Task: estimate the HSE06 on r²SCAN geometries result for an In atom (bonded to 5 O; 3.42 Å from the defect) at an O vacancy holding one H (charge +1; as H on metal; the missing O was bonded to 3 In and 1 Zn; nearest metals In at 2.0 Å, In at 2.4 Å, In at 2.5 Å, Zn at 2.9 Å and In at 3.4 Å) in amorphous In-Ga-Zn oxide (In:Ga:Zn = 5:1:3) (remark: such values missed their lab check, which had only other elements; a learned potential made the glass; the structure isn't a minimum in HSE06).
Answer: quadrupole coupling C_Q of ¹¹⁵In 241 MHz

Q: What does r²SCAN give for a Ge dangling bond (backed by three Ge) near the interface of SiO2 on Ge(001) (0.7 Å into the Ge from interface 1, total charge +1, reaction: Ge-H + H on an anion → bare Ge + H2) (remark: one path at one site in one model; not checked against measurements)?
A: The reverse barrier is 0.26 eV.

Task: estimate the PBEsol on rescaled r²SCAN geometries result for an unsupported Ø 0.61 nm nanowire with [110] axial orientation, made of titanium trialuminide (Al<sub>3</sub>Ti) [I4/mmm, no. 139] (D022 structure, 10 atoms per repeat, as Al7Ti3).
Answer: largest atomic magnetic moment 1.00 μB, lowest atomic magnetic moment (negative if opposed to the largest) 0.00 μB and net sum of the atomic magnetic moments (per 10-atom cell) 2.43 μB

Task: estimate the transition-state theory on HSE06-D3(BJ)//r²SCAN+rVV10 result for (2,4-dimethylpentadienyl)(ethylcyclopentadienyl)ruthenium adsorbed on a full inhibitor layer of trimethoxy(propyl)silane (bound by Si(nPr)(OMe)3 + H* → SiC5H13O2* + CH4O; 2.8 per nm²), less one molecule per cell, on amorphous SiO<sub>2</sub> surface bearing 4.1 OH groups per nm² (lateral cell area: 1.45 nm²) (remark: not checked against measurements; one patch of a glass that a learned potential made; the slab has a lower form; with estimated vibrations).
Answer: Arrhenius activation energy of molecular desorption (250 °C) 0.81 eV, log10 of the rate constant of molecular desorption in s⁻¹ (150 °C) 9.2, log10 of the rate constant of molecular desorption in s⁻¹ (250 °C) 11.1 and log10 of the rate constant of molecular desorption in s⁻¹ (350 °C) 12.3

Task: estimate the PBEsol + Landauer transport result for the hcp Ru(0001) / 7 atomic planes of Ta-terminated WC-type TaN(0001) / hcp Ru(0001) junction (films in order from the bottom, supercell of 16/13/16 surface cells, strained ≤ 1.4% to match, close-packed rows of each film at 14° then 14° to those of the film below) (remark: the same calculation in r2SCAN missed its lab check on sharp joins of pure metals; an idealized interface).
Answer: specific resistance 35.2 fΩ m², mean electron reflection probability 98.3 % and Landauer conductance per area 0.02793 ×10¹⁵ S/m²

Task: estimate the PBEsol result for vacancy-compensated Gd-doped Pca2₁ Hf<sub>0.5</sub>Zr<sub>0.5</sub>O<sub>2</sub>, Gd on 12.5% of cation sites and vacancies on 3.12% of O sites (stress-free, Hf<sub>14</sub>Zr<sub>14</sub>Gd<sub>4</sub>O<sub>62</sub> SQS supercell, one configuration).
Answer: mean static permittivity (at fixed strain) 25.8, static permittivity along the long axis a (at fixed strain) 22.0, static permittivity along b (at fixed strain) 26.2 and static permittivity along the polar axis c (at fixed strain) 29.3

Q: What does CCSD(T)//ωB97X-D3(BJ) give for the gas-phase EI fragmentation pathway CoCl<sub>2</sub>(AsH<sub>3</sub>) + e⁻ → CoCl(AsH<sub>3</sub>) + Cl⁺ + 2e⁻ (remark: not checked against measurements)?
A: The thermochemical threshold energy at 0 K is 16.45 eV.

Task: estimate the DD-RSH-CAM result for Zn on Sn's site in alpha-SnO [P4/nmm] (remark: this method missed its lab check).
Answer: only stable charge 0.00 e

Q: What does RPBE on r²SCAN+rVV10 geometries give for single Ta atom on free-standing monolayer 1H-MoS<sub>2</sub> with one S of the top layer substituted by O (remark: the same calculation in r2SCAN+rVV10 missed its lab check; a lower state that displaces an atom of the sheet isn't counted)?
A: The binding energy (at its deepest site, against the free atom, positive if bound) is 3.94 eV and the energy relative to an adatom on the pristine sheet (at its deepest site) is -1.63 eV.

Task: estimate the rev-vdW-DF2 result for the clean m-HfO<sub>2</sub>(-111) surface with an adsorbed Ru_4 cluster (adsorbed without reacting with the surface) (remark: the same calculation in r2SCAN+rVV10 missed its lab check).
Answer: energy of the heaped or upright form less the flat-lying form 0.38 eV

Task: estimate the B2GP-PLYP-D3(BJ)//ωB97X-D3(BJ) result for the gas-phase dissociative ionization e⁻ + Sn(NMe2)2 → Sn(NMe2) + NMe2⁺ + 2 e⁻ (remark: not checked against measurements; a ground state's spin is unsure; the ion is taken intact, though it has a lower isomer).
Answer: thermochemical threshold energy at 0 K 11.38 eV

Q: What does r²SCAN-D4//ωB97X-D3(BJ) give for the gas-phase ion-pair formation e⁻ + GeH3(NHMe) → GeH3⁻ + NHMe⁺ (rearranged) + e⁻ (remark: not checked against measurements)?
A: The thermochemical threshold energy at 0 K is 7.60 eV.

Q: What does r²SCAN give for an O atom (bonded to 1 In, 2 Ga and 1 Zn; 3.76 Å from the defect) at an O vacancy (charge 0; the missing O was bonded to 1 In, 1 Ga and 1 Zn; nearest metals In at 1.8 Å, Zn at 1.9 Å, Ga at 2.3 Å, In at 2.9 Å and In at 3.5 Å) in a-InGaZnO<sub>4</sub> (remark: not checked against measurements; a learned potential made the glass; with the core hole its sign may differ)?
A: The initial-state O 1s binding-energy shift (relative to its element's mean in the defect-free film) is -0.08 eV and the initial-state O 1s binding-energy shift (relative to the same atom without the defect) is -0.26 eV.

Q: What does r²SCAN+rVV10 with HSE06 band edges give for interstitial Zn in zinc-blende InP [F-43m] (remark: a lower state may be missing; a further charge may be stable)?
A: The highest stable charge is 2 e and the lowest stable charge is 1 e.

Q: What does r²SCAN+rVV10 give for a 4-atom Ag cluster on Ru(0001) (lowest heaped or upright form) (remark: the program warned about an electronic state)?
A: The shortest Ag-Ag distance within the cluster is 2.72 Å, the shortest distance to a surface Ru atom is 2.73 Å, the net Bader charge on the cluster is 0.03 e, the net Hirshfeld spin moment on the cluster is 0.0 μB and the adhesion energy against the free cluster frozen in this shape (positive if bound) is 7.52 eV.

Task: estimate the ωB97M-V//ωB97X-D3(BJ) result for gaseous AlCl(NEtMe)⁺ (rearranged, cation of: chloro(ethylmethylamido)aluminium).
Answer: ground-state spin multiplicity 1

Task: estimate the r²SCAN on HSE06 geometries result for a Ga vacancy defect in monoclinic gallium(III) oxide (charge 0, spin 1/2, on the Ga site with 4 O at a mean 1.84 Å, about C1 symmetry, nucleus: Ga with 5 O at 1.88 to 2.10 Å, 3.79 Å from the atom with the most spin) (remark: this charge is never the stable one).
Answer: quadrupole coupling eQVzz/h of ⁶⁹Ga 27.9 MHz and net spin on the atom (in its Voronoi cell) 0.002 electrons

Task: estimate the ωB97X-D3(BJ) result for the transition state of the gas-phase silylation SiHCl3 + SiHCl3 → SiHCl2SiCl3 + HCl (via the spin-singlet route).
Answer: H-Cl distance (forming bond) 1.66 Å and H-Cl Mayer bond order (forming bond) 0.31

Q: What does rev-vdW-DF2 give for SiH<sub>3</sub> on δ-Ni<sub>2</sub>Si(100), Ni-terminated, in the b < a < c axis setting (remark: this method missed its lab check)?
A: The formation energy (against SiH4(g) and H2(g)) is -1.87 eV.

Task: estimate the HISS result for a C-vacancy complex in diamond cubic silicon (net spin moment: 1 μB for charge -1, 0 μB for charge -2) (remark: the spin is unsure; such barriers missed their lab check, and real ones can be far lower).
Answer: classical capture barrier from the configuration-coordinate curves (electron capture at charge -1) 0.09 eV and Marcus capture barrier (electron capture at charge -1) 0.06 eV

Task: estimate the r²SCAN result for an In atom (bonded to 5 O; 2.53 Å from the defect) at interstitial H (charge +1; as a hydroxyl; nearest metals Zn at 2.4 Å, In at 2.5 Å, Ga at 2.6 Å, Ga at 2.9 Å and In at 2.9 Å) in amorphous 3:1:2 indium-gallium-zinc oxide (remark: not checked against measurements; a learned potential made the glass; includes a lasting rearrangement of the glass; without the cell's charged background, about 0.2 eV higher per unit of positive charge; with the core hole its sign may differ).
Answer: initial-state In 1s binding-energy shift (relative to its element's mean in the defect-free film) 0.10 eV and initial-state In 1s binding-energy shift (relative to the same atom without the defect) 0.09 eV

Task: estimate the r²SCAN+rVV10 result for a single oxygen atom adsorbed on a suspended GaTe monolayer.
Answer: most stable charge with Fermi level in mid gap 0.00 e

Task: estimate the r²SCAN+rVV10 on rescaled r²SCAN geometries result for Cl bound to the Si vacancy in ruthenium monosilicide (RuSi) [Pm-3m, no. 221] (Cl with 8 Ru and 6 Si neighbors) (remark: not checked against measurements; the small cell strains the interstitial, raising its energy).
Answer: binding energy of interstitial Cl to the vacancy (positive if they attract, without zero-point energy) 5.15 eV and binding energy of interstitial Cl to the vacancy (positive if they attract, with zero-point energy from r2SCAN) 5.17 eV

Task: estimate the r²SCAN result for a-Al<sub>2</sub>O<sub>3</sub>/a-InGaZn<sub>4</sub>O<sub>7</sub> interface with a nearby oxygen vacancy (2.2 Å into the amorphous InGaZn4O7 from interface 1, total charge +2, reaction: H in the O vacancy + H on a nearby anion → the vacancy + H2) (remark: one path at one site in one model; the reactants have a lower arrangement; not checked against measurements).
Answer: forward barrier 1.31 eV and reaction energy (final less initial state) 1.06 eV